First-principles data

| crystal | space group | functional | formation energy [eV/atom] |
|---|---|---|---|
| BaZr<sub>2</sub>F<sub>10</sub> | P2<sub>1</sub>/c | PBE0 | -4.00 |